DFT results

compound	symmetry	case	functional	remark	result	measured
rhombohedral TiIn3Y3S8	R-3m, rhombohedral	Se_S (5-fold site), 1 in 16	GGA-PBEsol	-	energy of substitution 0.31 eV	-
tetragonal TaSrNO2	I4cm, tetragonal	S_N, 1 in 8	DFT-LDA	doubtful: it includes the strain energy of another functional's geometry	energy of substitution 0.68 eV	-
monoclinic AlGa3In2As6	P2, monoclinic	V_In (q = 0), 24-atom cell, from the pure elements	r²SCAN	-	defect formation energy 3.67 eV	-
orthorhombic Ga6In2As3PSb4	Fmm2, orthorhombic	-	HSE	-	formation enthalpy -0.30 eV per atom	-
orthorhombic nickel bismuthide (NiBi)	Cmcm, orthorhombic	(1 0 0)-oriented surface, 9.2 Å film	r2SCAN+rVV10	-	WF 4.48 eV	-
trigonal RbGeSbBr6(11-20) surface	P312, trigonal	3.6 Å film	r²SCAN	doubtful: it includes the strain energy of another functional's geometry	specific surface energy 0.16 J m⁻²	-
monoclinic Zn2CdMg2O5	C2, monoclinic	V_Zn (q = 0), 30-atom cell, from the pure elements	GGA-PBEsol	-	defect formation energy 6.18 eV	-
GdCuIn	P-62m	(10-10) surface, 6.4 Å film	r²SCAN	-	electronic density of states near the Fermi level (within about 0.2 eV) 0.778 states/eV per atom; spin polarization P close to the Fermi level 45.26 %; largest local spin magnetic moment μ_spin 7.359 Bohr magnetons	-
SrMgZnGe2	I-4m2	(100) surface, 10.9 Å film	DFT-LDA	doubtful: it includes the strain energy of another functional's geometry	specific surface energy 0.98 J m⁻²	-
tetragonal IrThSi3	I4mm, tetragonal	-	HSE	-	computed VBM–CBM gap 0.00 eV	band gap = 0 eV (tI10, a metal, no gap)
orthorhombic AgPd2Ca2(1 0 0) surface	Immm, orthorhombic	6.7 Å film	r²SCAN	-	electronic density of states near the Fermi level (within about 0.2 eV) 0.462 states/eV per atom	-
WRu2Zn	P4/mmm	-	optB88-vdW	doubtful: it includes the strain energy of another functional's geometry	formation enthalpy -0.08 eV per atom	-